Computed values

Crystal; Case; Theory; Remark; Result
amorphous In-Ga-Zn oxide (In:Ga:Zn = 1:1:4); "O atom (bonded to 2 In, 1 Ga and 1 Zn; 3.96 Å from the defect) at an O vacancy holding one H (charge -1; as H on metal; the missing O was bonded to 1 In and 2 Zn; nearest metals Zn at 1.6 Å, Zn at 1.8 Å, In at 1.8 Å, In at 2.8 Å and Zn at 2.8 Å)"; LAK on r²SCAN geometries; "such values missed their lab check; a learned potential made the glass; metals trap two of the electrons, and in HSE06 such forms are almost never as stable as charge +1"; nuclear quadrupole coupling constant C_Q of ¹⁷O -2.24 MHz
amorphous oxide with a metal composition of In:Ga:Zn = 5:1:3; "O atom (neighbours Ga at 1.83 Å (which has 4 O), In at 2.08 Å (6 O), In at 2.14 Å (5 O), In at 2.34 Å (6 O); 2.61 Å from the defect) at interstitial H (charge -1; as H on metal; nearest metals In at 2.0 Å, In at 2.0 Å, Zn at 2.6 Å, Zn at 3.0 Å and Ga at 3.2 Å)"; HSE06 on r²SCAN geometries; "such values missed their lab check; a learned potential made the glass; usually not the lowest form at this charge; the sign means little, as η is near 1"; "nuclear quadrupole coupling constant C_Q of ¹⁷O -2.94 MHz; EFG tensor asymmetry 0.97"
amorphous In-Zn oxide (In:Zn = 2:1); "O atom (bonded to 3 In and 1 Zn; 3.75 Å from the defect) at interstitial H (charge -1; as a hydroxyl; nearest metals In at 2.4 Å, In at 2.7 Å, In at 2.7 Å, In at 2.8 Å and Zn at 2.8 Å)"; LAK on r²SCAN geometries; "such values missed their lab check; a learned potential made the glass; the structure isn't a minimum in HSE06; it may ionize in a larger cell; metals trap two of the electrons, and in HSE06 such forms are almost never as stable as charge +1"; nuclear quadrupole coupling constant C_Q of ¹⁷O 1.50 MHz
amorphous oxide with a metal composition of In:Ga:Zn = 2:3:1; "O atom (bonded to 1 In, 1 Ga and 1 Zn; 3.99 Å from the defect) at an O vacancy (charge +2; the missing O was bonded to 2 In and 1 Ga; nearest metals In at 1.7 Å, Ga at 2.1 Å, In at 2.5 Å, Ga at 2.8 Å and Zn at 3.0 Å)"; LAK on r²SCAN geometries; "such values missed their lab check; a learned potential made the glass; includes a lasting rearrangement of the glass"; nuclear quadrupole coupling constant C_Q of ¹⁷O -4.83 MHz